Formula, Space group, Case, experimental value, Functional, Remark, Result
InIrTaLi, F-43m, start: HSE06, -, G0W0 from HSE06, -, "min. E_g^dir (G0W0, HSE06 start) 1.84 eV; minimum direct gap minus fundamental gap (G0W0 on HSE06) 0.58 eV"
BaSrO2, P4/mmm, -, -, r2SCAN, -, enthalpy of formation -2.84 eV/atom
WCdCa2O6, P-31c, -, -, r2SCAN+U, -, calculated electronic band gap 3.21 eV
BaS2O7, C2, -, -, HSE06, -, net magnetic moment μ 0.00 μB per atom
Ru3RbO5N, P21/m, -, -, r2SCAN+rVV10, -, calculated E_g^dir 0.55 eV
HfB2O5, I41/amd, -, -, r2SCAN, -, r2SCAN electronic dielectric constant 3.38
half-Heusler InLiGe, F-43m, -, -, r2SCAN, -, cell volume per atom 21.0 Å³ per atom
MnBrCl, Pmn21, -, -, r2SCAN+U+rVV10, -, maximum altermagnetic splitting ΔE_max 0.27 eV; mean altermagnetic spin-splitting energy ⟨ΔE⟩ 0.062 eV; energy of the lowest non-altermagnetic order relative to the lowest altermagnetic order 12.3 meV per magnetic atom
EuBeF4, I41/a, -, -, "r2SCAN+U, with Eu²⁺ and U = 5 eV", -, r2SCAN+U energy of the lowest unoccupied 4f state 15.3 eV; r2SCAN+U energy of the highest occupied 4f state 4.4 eV
CrO(OH), P213, -, -, r2SCAN+rVV10, -, net magnetic moment μ 0.75 μB per atom
Ta4CoRu3, Im-3m, -, -, r2SCAN, -, B_0 254 GPa
Ca2SbAs, P212121, -, -, r2SCAN, -, enthalpy of formation -1.16 eV/atom
PdAg2Br6, P-31m, -, -, r2SCAN+rVV10, -, net magnetic moment μ 0.00 μB per atom
GdC4, Immm, -, -, r2SCAN, the magnetic order is undecided, net magnetic moment μ 0.00 μB per atom
N2S3As2F12, P1, -, -, r2SCAN+D4, -, net magnetic moment μ 0.00 μB per atom
PtCd2S4, Cmmm, -, -, r2SCAN+rVV10, -, B_0 67 GPa
Ni7Mg3B2, R-3m, -, -, r2SCAN, -, enthalpy of formation -0.30 eV/atom
RhBaF8, P-1, -, -, r2SCAN, -, largest local moment 1.10 μB; J_s 0.25 T; absolute value of the spin polarization at E_F 100 %; energy change from FM to the most stable non-FM ordering 20 meV per magnetic atom
Zr3Te3S2, R-3m, -, -, r2SCAN, -, net magnetic moment μ 0.00 μB per atom
C15 Ni2Hf, -, -, -, r2SCAN, -, shear elastic modulus 94.8 GPa; elastic modulus 245 GPa
KAsTe2, C2/c, -, -, r2SCAN, -, density 3.90 g/cm3; signed distance to the hull of all other phases (positive above) 41 meV per atom; cohesive energy per atom 2.57 eV/atom
Hf4SiBi2, I4/mcm, -, -, r2SCAN, -, enthalpy of formation -0.47 eV/atom
AlRh3C, Pm-3m, -, -, r2SCAN, -, B_0 246 GPa
Tc4Pb3O12, P4/mmm, -, -, PBEsol, -, largest local moment 0.87 μB; J_s 0.00 T; absolute value of the spin polarization at E_F 0.0 %; energy change from FM to the most stable non-FM ordering -74 meV per magnetic atom
BaFeS2O8, C2/m, -, -, PBEsol+U+V, -, d character of the VBM (PBEsol+U+V) 9 %; average Hubbard interaction ⟨U⟩ by the linear-response (LR) method 8.13 eV; mean extended Hubbard parameter V for metal–ligand pairs (linear response) 1.33 eV
Os2KP2, I4/mmm, -, -, r2SCAN+rVV10, -, enthalpy of formation -0.42 eV/atom
KYPt2As2, P63/mmc, -, -, r2SCAN, -, density 7.95 g/cm3; cohesive energy per atom 4.66 eV/atom; N(E_F) 0.53 per eV per atom
iron(III) selenide (Fe2Se3), C2/m, -, -, r2SCAN, -, enthalpy of formation -0.32 eV/atom
Fe2OCl2, I4/mmm, -, -, r2SCAN+U, -, largest local moment 3.33 μB; J_s 0.00 T; energy change from FM to the most stable non-FM ordering -57 meV per magnetic atom
Sb2AsS2, C2/m, -, -, PBE, -, calculated electronic band gap 0.24 eV
rock-salt BaTe, Fm-3m, -, "density 5.13 g/cm³ (298 K), cohesive energy 707 kJ/mol (heats of formation)", PBE, -, density 4.99 g/cm3; cohesive energy per atom 3.97 eV/atom
SrMnZnAs2, P-3m1, -, -, r2SCAN+rVV10, -, net magnetic moment μ 0.00 μB per atom